Within r2SCAN + T-matrix, the point defect Sb_B in zincblende BAs (q = +1, 1 unpaired spin) (remark: not checked against measurements; leaves out scattering by the defect's spin or reorientation) is found to have a ν_res, lowest resonant scattering frequency of phonons, sharp or broad, from phase shifts of 1.8 THz.